Computed values

HSE06 run on monoclinic Cs2HgPo2 (C2/m, monoclinic), uniaxially strained by +1.5% along [001] finished: calculated band gap = 1.4 eV
HSE06 run on In4N2AsSb (Pmm2) finished: calculated band gap = 0.0 eV
HSEsol run on rutile VO2 (P42/mnm, tetragonal), under biaxial strain of +1.5% in the (110) plane finished: calculated band gap = 0.0 eV [lab value: unstrained VO2 (monoclinic): band gap = 0.7 eV (semiconducting phase below 67 C)]
HISS run on tetragonal BaNiPF (P4/nmm, tetragonal), under biaxial strain of -1.6% in the (001) plane finished: calculated band gap = 0.0 eV